Calculated properties

Formula	Space group	System	Functional	Remark	Result
ZrO$_{2}$($\bar{1}$11) (monoclinic, hydroxylated, bridging OH at 4.5 nm⁻²)	-	Hf atom (in C16H41HfN4; bonded to 4 N, and to O of the surface) of reacted Hf(NEt2)4 (turned into C16H41HfN4 (with H from the slab, on O)), adsorption density 0.56 nm⁻²	HSE06 ΔSCF on r²SCAN+rVV10 geometries	its lab check passed, but had no case like this; its calibration, in a metal, may not carry over; other products may be lower; less sure for a transition metal in a compound	Hf 4f7/2 BE (vs. E$_{vac}$ of the adsorbate-free surface, one-point calibration to experiment) 20.07 eV
atomic H on IrSi(011), Si termination, axis convention b < a < c, precovered by 8.9 I per nm²	-	1.57 nm² of surface per periodic cell	optB88-vdW//rev-vdW-DF2	the same calculation in rev-vdW-DF2 missed its lab check on clean surfaces	formation energy relative to H$_{2}$(g) -0.39 eV; ΔΔE_ads vs. clean surface (positive = weaker binding) -0.10 eV
magnesium at a Σ3 (112)[1$\bar{1}$0] symmetrical tilt grain boundary in face-centered cubic iridium	-	on Ir sites, solute coverage 1.38 atoms/nm²	r2SCAN meta-GGA	-	minimum Mg-Ir internuclear distance 2.68 Å; Bader partial charge on the Mg solute 1.64 e; change in grain boundary normal expansion with respect to the clean boundary 0.00 Å
clean (100)-oriented TiN surface	-	C atom (in C12H29N3Ta; bonded to N and 3 C) of the adsorbed product of the step Ta(NtBu)(NEt2)3 → Ta(NtBu)(NEt2)2* + NEt2*, adsorption density 0.86 nm⁻²	r²SCAN+rVV10	the product may have lower forms	interatomic distance between bonded C and N atoms 1.47 Å; minimum C–C bond length 1.53 Å; maximum bond distance r$_{max}$(C–C) 1.54 Å; vertical distance above the highest heavy atom of the adsorbate-free surface 3.2 Å
amorphous Ga-Zn oxide (Ga:Zn = 2:1)	-	O atom (bonded to 2 Ga and 2 Zn; to 1 Ga and 2 Zn without the defect; 3.67 Å from the defect) at interstitial H (charge -1; as a hydroxyl; nearest metals Ga at 2.3 Å, Zn at 2.4 Å, Ga at 2.5 Å, Ga at 2.5 Å and Zn at 2.7 Å)	LAK on r²SCAN geometries	such values missed their lab check; a learned potential made the glass; metals trap two of the electrons; includes a lasting rearrangement of the glass; the sign means little, as η is near 1	¹⁷O NMR quadrupolar coupling parameter C_Q -3.26 MHz
rhombohedral (R3m) InGaZnO$_{4}$ in which 6.25% of the Zn is replaced by Sc ([Sc] = 7.7×10²⁰ cm⁻³)	-	crystal with separate Ga and Zn layers, neutral dopants in a periodic supercell, undoped r2SCAN lattice parameters, without SOC	TASK on r²SCAN geometries	not checked against measurements	Fermi energy measured from the bottom of the conduction band for rigid filling of the undoped host bands with as many electrons 0.918 eV; Fermi-level DOS of the undoped crystal in the rigid-band approximation (RBA) at the same electron density n 1.5e+21 per eV per cm³
wurtzite AlN	No. 186	Zr–Mg complex (Zr$_{\mathrm{Al}}$–Mg$_{\mathrm{Al}}$), charge -1, spin 1/2, about Cs symmetry, nucleus: N with 3 Al at 1.86 to 1.87 Å and 1 Zr at 2.25 Å, 2.25 Å from the atom with the most spin	HSE06 hybrid DFT	-	¹⁴N A-tensor eigenvalue of smallest magnitude 0.24 MHz; ¹⁴N A-tensor eigenvalue of intermediate magnitude -4.00 MHz; largest-magnitude principal value of the ¹⁴N hyperfine tensor -4.45 MHz; core-polarization correction to the ¹⁴N Fermi-contact hyperfine coupling -0.51 MHz
hexagonal Pd$_{2}$Si	No. 189	W replacing Pd, lowest of the nonequivalent sites, elemental-reference or zero-vacancy-energy bounds for the rich limits, equilibrium with other compounds disregarded	optB86b-vdW on r²SCAN geometries	not checked against measurements	heat of solution of bulk tungsten at the Pd-rich limit 2.36 eV; heat of solution of bulk tungsten at the Si-rich limit 1.35 eV
4H-SiC(000-1), with one H on each top C atom, after replacing 6.1 H per nm² by F	-	reaction H(surface) + 1/2 F2(g) → F(surface) + 1/2 H2(g), 0.98 nm² cell	RPBE//r²SCAN+rVV10	r2SCAN+rVV10 missed its lab check on metals; a rebuilt layer, which a real surface needn't reach; on the hexagonally stacked one of this polytype's two terraces	ΔE$_{r}$ averaged over coverage from 0 to this value -2.19 eV
stibnite Sb$_{2}$S$_{3}$	No. 62	Mo replacing Sb, Wyckoff 4c, CN = 5 (S), d$_{avg}$ = 2.70 Å	r²SCAN+rVV10 with HSE06 band edges	a charge may not be stable; such peaks were too low in GaN	vertical emission energy for radiative electron capture by the +1 state 0.80 eV
h-BN	P63/mmc	O on N's site next to Si on B's site, at the measured lattice, charge -1, spin 1/2, about C1 symmetry, nucleus: B with 3 N at 1.52 to 1.53 Å, 2.16 Å from the atom with the most spin	HSE06 hybrid DFT	this charge is never the stable one; in a test radical the isotropic part was over 25% off the all-electron value	principal ¹¹B hyperfine coupling constant of smallest magnitude 54.2 MHz; principal ¹¹B hyperfine coupling constant with the second-largest absolute value 54.5 MHz; largest-magnitude principal value of A(¹¹B) 80.8 MHz; core spin-polarisation contribution to the ¹¹B Fermi contact term -9.09 MHz
clean β-Si$_{3}$N$_{4}$(10$\bar{1}$0) surface	-	C atom (in CH3Ga; bonded to 3 H and Ga) of reacted GaMe3 (split into CH3Ga (on N) and 2 × CH3 (on Si)), adsorption density 0.76 nm⁻²	HSE06 ΔSCF on r²SCAN+rVV10 geometries	its lab check passed, but had no case like this; other products may be lower	C 1s BE (vs. E$_{vac}$ of the adsorbate-free surface, one-point calibration to experiment) 290.62 eV
hydroxylated α-Al2O3(0001), with 15.3 bridging OH per nm²	-	reaction O-H* + LaCp3 → O-La(C5H5)2* + CpH (first ligand exchange), 1.37 nm² cell	rev-vdW-DF2//r²SCAN+rVV10	not checked against measurements	energy of reaction ΔE$_{r}$ (reactants and products both separated) -0.60 eV; ΔE$_{rxn}$ from separated reactants to products still adsorbed on the surface -0.98 eV; energy required to desorb the gaseous product 0.37 eV
a-GaZnO (Ga:Zn = 1:5)	-	Zn atom (bonded to 4 O; 2.80 Å from the defect) at interstitial H (charge -1; as H on metal; nearest metals Zn at 1.6 Å, Zn at 1.7 Å, Zn at 2.8 Å, Zn at 3.1 Å and Zn at 3.2 Å)	LAK on r²SCAN geometries	such values missed their lab check; a learned potential made the glass; usually not the lowest form at this charge; includes a lasting rearrangement of the glass	⁶⁷Zn C_Q 27.7 MHz
iron cluster containing 6 atoms, supported on cobalt(0001)	-	lowest in energy among the heaped or upright isomers	RPBE	-	shortest Fe-Fe distance in the cluster 2.40 Å; distance to the nearest surface Co atom 2.32 Å; net atomic charge summed over the cluster, Bader method 0.70 e; net spin magnetization of the cluster by Hirshfeld partitioning 18.6 μB; energy to detach the cluster from the support with its shape held frozen (positive if bound) 10.74 eV
additional F atom in a-Cu$_{50}$Ta$_{50}$	-	ensemble average over cells, tunneling effects ignored	RPBE + harmonic transition-state theory on rescaled r²SCAN geometries and vibrations	not checked against measurements; for H in metallic glasses such barriers are mostly above the measured ones; a learned potential made the glass; may be off by several orders of magnitude	log10 of the diffusion coefficient in m²/s at 25 °C -29.5; log10 of the diffusion coefficient in m²/s at 100 °C -24.9; log10 of the diffusion coefficient in m²/s at 400 °C -16.8